Calculated properties

Task: estimate the r2SCAN meta-GGA result for FeCoGa2 intermetallic in P4/mmm (remark: the magnetic order is undecided).
Answer: largest atom-resolved magnetic moment 2.37 μB, magnetisation μ_0M 0.00 T, magnitude of the spin polarisation P at the Fermi energy 0.00 % and energy of the lowest non-ferromagnetic order relative to the ferromagnetic state -1 meV per magnetic atom

Q: What does r2SCAN meta-GGA give for Li3MoO4(OH) in P-1?
A: The bulk elastic modulus is 63 GPa.

Q: What does r2SCAN meta-GGA give for vanadium oxide (V3O4) in P2/c?
A: The G-modulus is 84 GPa and the Young's modulus is 209 GPa.

Task: estimate the r²SCAN+U result for molybdenum fluoride (MoF3) in Pm-3m.
Answer: G-modulus 37 GPa and Young's modulus 100 GPa

Q: What does r²SCAN+rVV10 give for titanium gold antimonide (Ti3AuSb5) in P4/mmm?
A: The net magnetic moment μ is 0.17 μ_B/atom.

Q: What does r²SCAN+rVV10 give for scandium vanadium antimonide (Sc2V3Sb4) in P6_3/mmc?
A: The formation energy per atom is -0.49 eV atom⁻¹.

Q: What does r2SCAN meta-GGA give for N2S2SrZr2 in Amm2?
A: The net magnetic moment μ is 0.00 μ_B/atom.

Task: estimate the r²SCAN+rVV10 result for As2Se3Y4 in C2.
Answer: formation energy per atom -2.03 eV atom⁻¹